Q: What does r2SCAN molecular dynamics give for one impact of a neutral 25 eV Ar atom on β-Si3N4 (0001) with 6.0 NH2 and 6.0 NH per square nanometre, in which 6.0 NH2 per square nanometre have been exchanged for Cl (incident along the normal, on a line that passes 0.08 Å from H 0.7 Å above the top and 0.49 Å from N 0.1 Å below the top, slab at 0 K) (remark: not checked against measurements; one trajectory, not a mean)?
A: The number of unrestored bonds in the slab between the remaining atoms, after relaxing is 1 and the new-bond count of the slab between retained atoms, after relaxing is 1.

Q: What does r2SCAN molecular dynamics give for one impact of a neutral 50 eV Ar atom on pristine (100) facet of MgO (incident along the normal, on a line that passes 0.62 Å from O at the top and 1.48 Å from Mg at the top, slab at 0 K) (remark: not checked against measurements; one trajectory, not a mean)?
A: The number of unrestored bonds in the slab between the remaining atoms, after relaxing is 8 and the new-bond count of the slab between retained atoms, after relaxing is 7.